DFT results

Q: What does HSE06 on r²SCAN geometries give for a Ga atom (neighbours O at 1.83, 1.85, 1.86 and 1.88 Å; nearest metal Ga at 3.02 Å; 4.72 Å from the defect) at an O vacancy holding one H (charge 0; as H on metal; the missing O was bonded to 2 Ga and 2 Zn; nearest metals Zn at 1.8 Å, Ga at 2.1 Å, Zn at 2.6 Å, Ga at 2.8 Å and Zn at 3.1 Å) in amorphous gallium zinc oxide with an atomic Ga:Zn ratio of 1:1 (remark: a learned potential made the glass; it may ionize in a larger cell; this form is never the stable one in HSE06)?
A: The spin-up minus spin-down s-electron count in the atomic PAW sphere is 0.005 electrons, the p-projected spin density integrated over the atomic PAW sphere is 0.001 electrons and the d-orbital spin population in the atom's PAW sphere is 0.001 electrons.

Q: What does r²SCAN give for a Ga atom (neighbours O at 1.86, 1.88, 1.99 and 2.02 Å; nearest metal Ga at 2.67 Å; 5.07 Å from the defect) with the most spin in its sphere at an O vacancy (charge +1; the missing O was bonded to 3 Ga; nearest metals Ga at 1.9 Å, Ga at 2.2 Å, Ga at 3.1 Å, Ga at 3.1 Å and Ga at 3.2 Å) in a-Ga2O3 (remark: a learned potential made the glass; this form is never the stable one in HSE06)?
A: The spin-up minus spin-down s-electron count in the atomic PAW sphere is 0.051 electrons, the p-projected spin density integrated over the atomic PAW sphere is 0.062 electrons and the d-orbital spin population in the atom's PAW sphere is 0.019 electrons.

Q: What does HSE06 on r²SCAN geometries give for an O atom (neighbours Ga at 1.84 Å (which has 4 O), Zn at 1.97 Å (4 O), In at 2.19 Å (5 O); 3.22 Å from the defect) at an O vacancy holding one H (charge 0; as H on metal; the missing O was bonded to 2 In and 2 Zn; nearest metals In at 1.9 Å, Zn at 2.2 Å, In at 2.3 Å, Zn at 2.3 Å and In at 3.3 Å) in amorphous InGaZnO_x (In/Ga/Zn molar ratio 4/2/3) (remark: a learned potential made the glass; this form is never the stable one in HSE06)?
A: The spin-up minus spin-down s-electron count in the atomic PAW sphere is 0.010 electrons and the p-projected spin density integrated over the atomic PAW sphere is 0.070 electrons.

Task: estimate the LAK on r²SCAN geometries result for a Ga atom (neighbours O at 1.85, 1.86, 1.86 and 1.88 Å; nearest metal Zn at 2.82 Å; 1.75 Å from the defect) at an O vacancy with one H 3.6 Å away (charge 0; as H on metal; the missing O was bonded to 1 In, 2 Ga and 1 Zn; the metals nearest to the vacant site are Ga at 1.8 Å, Zn at 2.7 Å, Ga at 3.0 Å, Ga at 3.4 Å and Ga at 3.7 Å) in amorphous InGaZnO4 of low density (4.75 g/cm³) (remark: a learned potential made the glass; this form is never the stable one in HSE06).
Answer: spin-up minus spin-down s-electron count in the atomic PAW sphere 0.002 electrons, p-projected spin density integrated over the atomic PAW sphere 0.001 electrons and d-orbital spin population in the atom's PAW sphere 0.001 electrons

Task: estimate the HSE06 on r²SCAN geometries result for an H atom (neighbours Ga at 1.61 Å (which has 4 O); nearest O at 2.71 and 2.81 Å) at an O vacancy holding one H (charge 0; as H on metal; the missing O was bonded to 1 In and 2 Ga; nearest metals Ga at 1.9 Å, In at 2.2 Å, Ga at 2.3 Å, Ga at 3.1 Å and Ga at 3.5 Å) in amorphous indium gallium oxide with an atomic In:Ga ratio of 1:5 (remark: a learned potential made the glass; this form is never the stable one in HSE06).
Answer: spin-up minus spin-down s-electron count in the atomic PAW sphere 0.001 electrons

Q: What does r²SCAN give for an In atom (neighbours O at 2.11, 2.12 and 2.18 Å; nearest metal Zn at 2.85 Å; 1.72 Å from the defect) with the most spin in its sphere at an O vacancy with one H 2.7 Å away (charge 0; as H on metal; the missing O was bonded to 1 In and 2 Zn; the metals nearest to the vacant site are In at 1.7 Å, Zn at 2.2 Å, Zn at 2.5 Å, Zn at 2.6 Å and Zn at 3.1 Å) in amorphous indium zinc oxide with an atomic In:Zn ratio of 1:5 (remark: a learned potential made the glass; this form is never the stable one in HSE06)?
A: The spin-up minus spin-down s-electron count in the atomic PAW sphere is 0.132 electrons, the p-projected spin density integrated over the atomic PAW sphere is 0.100 electrons and the d-orbital spin population in the atom's PAW sphere is -0.001 electrons.

Task: estimate the r²SCAN result for an In atom (neighbours O at 2.01, 2.06 and 2.08 Å; nearest metal In at 2.99 Å; 2.94 Å from the defect) with the most spin in its sphere at an O vacancy holding one H (charge 0; as H on metal; the missing O was bonded to 3 In; nearest metals In at 2.1 Å, In at 2.2 Å, In at 2.8 Å, In at 2.9 Å and In at 3.5 Å) in amorphous indium zinc oxide with an atomic In:Zn ratio of 2:1 (remark: a learned potential made the glass; the structure isn't a minimum in HSE06; this form is never the stable one in HSE06).
Answer: spin-up minus spin-down s-electron count in the atomic PAW sphere 0.059 electrons, p-projected spin density integrated over the atomic PAW sphere 0.069 electrons and d-orbital spin population in the atom's PAW sphere 0.010 electrons

Task: estimate the HSE06 on r²SCAN geometries result for a Ga atom (neighbours O at 1.88, 1.93, 2.04 and 2.19 Å; H at 1.71 Å; nearest metal Ga at 2.67 Å; 1.71 Å from the defect) at an O vacancy holding one H (charge 0; as H on metal; the missing O was bonded to 2 Ga and 1 Zn; nearest metals Ga at 1.8 Å, Zn at 2.0 Å, Ga at 2.2 Å, Ga at 2.6 Å and Ga at 2.8 Å) in amorphous gallium zinc oxide with an atomic Ga:Zn ratio of 5:1 (remark: a learned potential made the glass; it may ionize in a larger cell; this form is never the stable one in HSE06).
Answer: spin-up minus spin-down s-electron count in the atomic PAW sphere 0.022 electrons, p-projected spin density integrated over the atomic PAW sphere 0.024 electrons and d-orbital spin population in the atom's PAW sphere 0.014 electrons

Task: estimate the LAK on r²SCAN geometries result for an In atom (neighbours O at 2.07, 2.12, 2.12, 2.18 and 2.18 Å; nearest metal Zn at 2.91 Å; 4.66 Å from the defect) at an O vacancy with one H 3.4 Å away (charge 0; as H on metal; the missing O was bonded to 1 Ga and 3 Zn; the metals nearest to the vacant site are Zn at 1.8 Å, Ga at 1.8 Å, Zn at 2.9 Å, Zn at 3.4 Å and Zn at 3.4 Å) in amorphous InGaZnO_x (In/Ga/Zn molar ratio 1/1/2) (remark: a learned potential made the glass; this form is never the stable one in HSE06).
Answer: spin-up minus spin-down s-electron count in the atomic PAW sphere 0.001 electrons, p-projected spin density integrated over the atomic PAW sphere 0.002 electrons and d-orbital spin population in the atom's PAW sphere 0.001 electrons

Q: What does HSE06 on r²SCAN geometries give for an H atom (neighbours Zn at 1.67 Å (which has 3 O), Zn at 2.00 Å (4 O); nearest O at 2.68 and 2.69 Å) at an O vacancy holding one H (charge 0; as H on metal; the missing O was bonded to 1 In and 3 Zn; nearest metals Zn at 2.0 Å, Zn at 2.0 Å, In at 2.2 Å, Zn at 2.8 Å and In at 3.0 Å) in amorphous InGaZnO_x (In/Ga/Zn molar ratio 3/1/1) (remark: a learned potential made the glass; it may ionize in a larger cell; this form is never the stable one in HSE06)?
A: The spin-up minus spin-down s-electron count in the atomic PAW sphere is 0.021 electrons.

Task: estimate the HSE06 on r²SCAN geometries result for a Zn atom (neighbours O at 1.90 and 1.99 Å; H at 1.69 Å; nearest metal In at 2.77 Å; 1.69 Å from the defect) at an O vacancy holding one H (charge 0; as H on metal; the missing O was bonded to 2 In and 1 Zn; nearest metals Zn at 1.8 Å, In at 2.2 Å, In at 2.3 Å, Zn at 2.9 Å and Ga at 3.5 Å) in amorphous InGaZnO_x (In/Ga/Zn molar ratio 2/1/2) (remark: a learned potential made the glass; it may ionize in a larger cell; this form is never the stable one in HSE06).
Answer: spin-up minus spin-down s-electron count in the atomic PAW sphere 0.055 electrons, p-projected spin density integrated over the atomic PAW sphere 0.062 electrons and d-orbital spin population in the atom's PAW sphere 0.006 electrons

Task: estimate the r²SCAN result for a Ga atom (neighbours O at 1.84, 1.85 and 1.85 Å; nearest metal Ga at 3.14 Å; 1.63 Å from the defect) with the most spin in its sphere at an O vacancy (charge +1; the missing O was bonded to 1 In and 2 Ga; nearest metals Ga at 1.6 Å, In at 1.8 Å, Ga at 2.6 Å, Ga at 3.3 Å and In at 3.4 Å) in amorphous indium gallium oxide with an atomic In:Ga ratio of 1:2 (remark: a learned potential made the glass; this form is never the stable one in HSE06).
Answer: spin-up minus spin-down s-electron count in the atomic PAW sphere 0.076 electrons, p-projected spin density integrated over the atomic PAW sphere 0.099 electrons and d-orbital spin population in the atom's PAW sphere 0.008 electrons

Q: What does LAK on r²SCAN geometries give for an O atom (neighbours Zn at 1.85 Å (which has 3 O), Zn at 1.92 Å (4 O), In at 2.09 Å (5 O); 2.56 Å from the defect) at an O vacancy with one H 3.0 Å away (charge 0; as H on metal; the missing O was bonded to 2 In and 2 Zn; the metals nearest to the vacant site are In at 1.8 Å, Zn at 2.1 Å, Zn at 2.1 Å, Zn at 2.5 Å and Zn at 3.4 Å) in amorphous InGaZnO_x (In/Ga/Zn molar ratio 2/1/3) (remark: a learned potential made the glass; the structure isn't a minimum in HSE06; this form is never the stable one in HSE06)?
A: The spin-up minus spin-down s-electron count in the atomic PAW sphere is 0.005 electrons and the p-projected spin density integrated over the atomic PAW sphere is 0.042 electrons.

Q: What does LAK on r²SCAN geometries give for a Ga atom (neighbours O at 1.84, 1.86 and 1.87 Å; nearest metal Zn at 2.92 Å; 1.92 Å from the defect) with the most spin in its sphere at an O vacancy holding one H (charge 0; as H on metal; the missing O was bonded to 1 In and 2 Ga; nearest metals Ga at 1.7 Å, Ga at 1.9 Å, In at 2.4 Å, Ga at 3.4 Å and Zn at 3.5 Å) in amorphous In-Ga-Zn oxide (In:Ga:Zn = 1:4:1) (remark: a learned potential made the glass; it may ionize in a larger cell; this form is never the stable one in HSE06)?
A: The spin-up minus spin-down s-electron count in the atomic PAW sphere is 0.158 electrons, the p-projected spin density integrated over the atomic PAW sphere is 0.123 electrons and the d-orbital spin population in the atom's PAW sphere is 0.000 electrons.

Task: estimate the r²SCAN result for a Ga atom (neighbours O at 1.82, 1.86, 1.88 and 1.93 Å; nearest metal In at 3.10 Å; 3.34 Å from the defect) at an O vacancy holding one H (charge 0; as H on metal; the missing O was bonded to 4 In; nearest metals In at 2.1 Å, In at 2.1 Å, In at 2.1 Å, In at 2.6 Å and In at 2.9 Å) in amorphous In-Ga-Zn oxide (In:Ga:Zn = 3:2:1) (remark: a learned potential made the glass; it may ionize in a larger cell; this form is never the stable one in HSE06).
Answer: spin-up minus spin-down s-electron count in the atomic PAW sphere 0.002 electrons, p-projected spin density integrated over the atomic PAW sphere 0.000 electrons and d-orbital spin population in the atom's PAW sphere 0.002 electrons

Task: estimate the HSE06 on r²SCAN geometries result for an In atom (neighbours O at 2.02, 2.05, 2.10 and 2.13 Å; H at 2.25 Å; nearest metal Zn at 2.97 Å; 2.25 Å from the defect) at an O vacancy with one H 2.5 Å away (charge 0; as H on metal; the missing O was bonded to 3 In and 1 Zn; the metals nearest to the vacant site are In at 2.0 Å, In at 2.4 Å, In at 2.5 Å, In at 2.5 Å and Zn at 3.7 Å) in amorphous indium zinc oxide with an atomic In:Zn ratio of 5:1 (remark: a learned potential made the glass; it may ionize in a larger cell; this form is never the stable one in HSE06).
Answer: spin-up minus spin-down s-electron count in the atomic PAW sphere 0.002 electrons, p-projected spin density integrated over the atomic PAW sphere 0.003 electrons and d-orbital spin population in the atom's PAW sphere 0.003 electrons

Task: estimate the r²SCAN result for a Zn atom (neighbours O at 1.97 and 1.97 Å; H at 1.62 Å; nearest metal Ga at 2.74 Å; 1.22 Å from the defect) at an O vacancy holding one H (charge 0; as H on metal; the missing O was bonded to 1 Ga and 2 Zn; nearest metals Zn at 1.2 Å, Ga at 1.7 Å, Zn at 2.5 Å, Zn at 3.3 Å and Ga at 3.4 Å) in amorphous gallium zinc oxide with an atomic Ga:Zn ratio of 1:2 (remark: a learned potential made the glass; it may ionize in a larger cell; this form is never the stable one in HSE06).
Answer: spin-up minus spin-down s-electron count in the atomic PAW sphere 0.011 electrons, p-projected spin density integrated over the atomic PAW sphere 0.049 electrons and d-orbital spin population in the atom's PAW sphere 0.018 electrons

Task: estimate the HSE06 on r²SCAN geometries result for an O atom (neighbours Ga at 1.86 Å (which has 4 O), Ga at 1.91 Å (3 O), In at 2.13 Å (5 O); 2.89 Å from the defect) at an O vacancy holding one H (charge 0; as H on metal; the missing O was bonded to 1 In, 2 Ga and 1 Zn; nearest metals Ga at 1.8 Å, Ga at 2.2 Å, In at 2.4 Å, Zn at 2.9 Å and Ga at 3.6 Å) in amorphous InGaZnO_x (In/Ga/Zn molar ratio 2/3/1) (remark: a learned potential made the glass; it may ionize in a larger cell; this form is never the stable one in HSE06).
Answer: spin-up minus spin-down s-electron count in the atomic PAW sphere 0.009 electrons and p-projected spin density integrated over the atomic PAW sphere 0.056 electrons

Task: estimate the r²SCAN result for a Zn atom (neighbours O at 2.07, 2.08, 2.08 and 2.20 Å; H at 1.83 Å; nearest metal Zn at 3.10 Å; 1.72 Å from the defect) at an O vacancy holding one H (charge 0; as H on metal; the missing O was bonded to 2 Ga and 1 Zn; nearest metals Zn at 1.7 Å, Ga at 2.1 Å, Ga at 2.5 Å, Ga at 3.0 Å and Ga at 3.2 Å) in amorphous gallium zinc oxide with an atomic Ga:Zn ratio of 2:1 (remark: a learned potential made the glass; it may ionize in a larger cell; this form is never the stable one in HSE06).
Answer: spin-up minus spin-down s-electron count in the atomic PAW sphere 0.022 electrons, p-projected spin density integrated over the atomic PAW sphere 0.012 electrons and d-orbital spin population in the atom's PAW sphere 0.005 electrons

Task: estimate the LAK on r²SCAN geometries result for an In atom (neighbours O at 2.01, 2.05, 2.25 and 2.54 Å; nearest metal In at 3.24 Å; 2.13 Å from the defect) with the most spin in its sphere at an O vacancy (charge +1; the missing O was bonded to 2 In and 2 Zn; nearest metals Zn at 2.1 Å, In at 2.1 Å, Zn at 2.2 Å, In at 2.3 Å and Ga at 3.7 Å) in amorphous In-Ga-Zn oxide (In:Ga:Zn = 5:1:6) (remark: a learned potential made the glass; the structure isn't a minimum in HSE06; it may ionize in a larger cell; this form is never the stable one in HSE06).
Answer: spin-up minus spin-down s-electron count in the atomic PAW sphere 0.086 electrons, p-projected spin density integrated over the atomic PAW sphere 0.063 electrons and d-orbital spin population in the atom's PAW sphere 0.007 electrons

Task: estimate the r²SCAN result for a Ga atom (neighbours O at 1.85, 1.86, 1.87 and 1.87 Å; nearest metal In at 3.03 Å; 4.89 Å from the defect) at an O vacancy holding one H (charge 0; as H on metal; the missing O was bonded to 2 In and 1 Ga; nearest metals Ga at 1.8 Å, In at 2.4 Å, In at 2.5 Å, Ga at 3.1 Å and Zn at 3.2 Å) in amorphous InGaZnO_x (In/Ga/Zn molar ratio 3/1/2) (remark: a learned potential made the glass; it may ionize in a larger cell; this form is never the stable one in HSE06).
Answer: spin-up minus spin-down s-electron count in the atomic PAW sphere 0.006 electrons, p-projected spin density integrated over the atomic PAW sphere 0.004 electrons and d-orbital spin population in the atom's PAW sphere 0.001 electrons

Q: What does r²SCAN give for an O atom (neighbours Zn at 1.90 Å (which has 4 O), Zn at 1.96 Å (3 O), Zn at 2.01 Å (4 O); 1.62 Å from the defect) at an O vacancy holding one H (charge 0; as H on metal; the missing O was bonded to 2 Ga and 1 Zn; nearest metals Ga at 1.9 Å, Ga at 2.1 Å, Zn at 2.5 Å, Zn at 2.8 Å and Zn at 2.8 Å) in amorphous Ga-Zn oxide (Ga:Zn = 1:5) (remark: a learned potential made the glass; it may ionize in a larger cell; this form is never the stable one in HSE06)?
A: The spin-up minus spin-down s-electron count in the atomic PAW sphere is 0.005 electrons and the p-projected spin density integrated over the atomic PAW sphere is 0.081 electrons.

Task: estimate the r²SCAN result for an O atom (neighbours Ga at 1.84 Å (which has 4 O), Ga at 1.90 Å (4 O), Zn at 2.00 Å (4 O); 2.46 Å from the defect) at an O vacancy with one H 2.4 Å away (charge 0; as H on metal; the missing O was bonded to 1 Ga and 2 Zn; the metals nearest to the vacant site are Zn at 1.6 Å, Ga at 1.8 Å, Ga at 2.7 Å, Zn at 2.9 Å and Zn at 3.4 Å) in amorphous In-Ga-Zn oxide (In:Ga:Zn = 1:3:6) (remark: a learned potential made the glass; this form is never the stable one in HSE06).
Answer: spin-up minus spin-down s-electron count in the atomic PAW sphere 0.004 electrons and p-projected spin density integrated over the atomic PAW sphere 0.038 electrons

Q: What does LAK on r²SCAN geometries give for an O atom (neighbours Ga at 1.92 Å (which has 4 O), In at 2.14 Å (4 O), In at 2.17 Å (6 O); 1.97 Å from the defect) at an O vacancy with one H 3.7 Å away (charge 0; as H on metal; the missing O was bonded to 1 In and 2 Ga; the metals nearest to the vacant site are In at 1.7 Å, Ga at 1.8 Å, In at 2.7 Å, Ga at 2.8 Å and Ga at 3.2 Å) in amorphous InGaZnO_x (In/Ga/Zn molar ratio 1/2/1) (remark: a learned potential made the glass; it may ionize in a larger cell; this form is never the stable one in HSE06)?
A: The spin-up minus spin-down s-electron count in the atomic PAW sphere is 0.008 electrons and the p-projected spin density integrated over the atomic PAW sphere is 0.082 electrons.

Q: What does HSE06 on r²SCAN geometries give for an In atom (neighbours O at 2.11, 2.13, 2.16 and 2.22 Å; nearest metal In at 3.13 Å; 1.75 Å from the defect) with the most spin in its sphere at an O vacancy (charge +1; the missing O was bonded to 2 In and 1 Ga; nearest metals In at 1.8 Å, In at 2.2 Å, Ga at 2.8 Å, In at 3.2 Å and In at 3.5 Å) in amorphous InGaZnO_x (In/Ga/Zn molar ratio 10/1/1) (remark: a learned potential made the glass; it may ionize in a larger cell; this form is never the stable one in HSE06)?
A: The spin-up minus spin-down s-electron count in the atomic PAW sphere is 0.164 electrons, the p-projected spin density integrated over the atomic PAW sphere is 0.087 electrons and the d-orbital spin population in the atom's PAW sphere is 0.006 electrons.

Task: estimate the HSE06 on r²SCAN geometries result for an In atom (neighbours O at 2.11, 2.17, 2.17, 2.18 and 2.21 Å; nearest metal Ga at 3.11 Å; 2.64 Å from the defect) at an O vacancy with one H 3.4 Å away (charge 0; as H on metal; the missing O was bonded to 3 In and 1 Zn; the metals nearest to the vacant site are Ga at 1.7 Å, In at 1.8 Å, In at 2.3 Å, Zn at 2.9 Å and In at 3.6 Å) in amorphous InGaZnO_x (In/Ga/Zn molar ratio 2/1/1) (remark: a learned potential made the glass; this form is never the stable one in HSE06).
Answer: spin-up minus spin-down s-electron count in the atomic PAW sphere 0.005 electrons, p-projected spin density integrated over the atomic PAW sphere 0.003 electrons and d-orbital spin population in the atom's PAW sphere 0.001 electrons